Computed values

Compound  Case  Method  e²qQ/h for ⁶⁹Ga [MHz]  Nuclear quadrupole coupling asymmetry η  ∫(ρ↑ − ρ↓) dV over the atom's Voronoi cell [electrons]  Integrated d spin density inside the atomic PAW sphere [electrons]
hexagonal gallium nitride  Al on the Ga site complexed with Be on the Ga site (Al_Ga–Be_Ga), charge 0, spin 1/2, about Cs symmetry, nucleus: Ga with 4 N at 1.94 to 1.95 Å, 4.39 Å from the atom with the most spin, mean of 2 alike  HSE06  1.96  0.36  0.001  0.001